DFT (PBEsol) run on ErPt in Pnma, no. 62, (1 0 0) face, 3.5 Å slab finished: density of states within about 0.2 eV of the Fermi level = 3.894 states/eV per atom, spin polarisation near the Fermi level = -88.48 %, largest spin moment on one atom = 2.497 μB